Calculated properties

* Co1 Pd2 (C2/m): r2SCAN plasma energy ħω_p 5.38 eV, root-mean-square Fermi velocity 4.76 ×10⁵ m/s, resistivity–mean free path product (ρλ) 10.4 ×10⁻¹⁶ Ω m², plasma frequency along the direction where it is lowest 4.62 eV, maximum Drude plasma frequency 6.39 eV, best-axis ρλ 6.70 ×10⁻¹⁶ Ω m²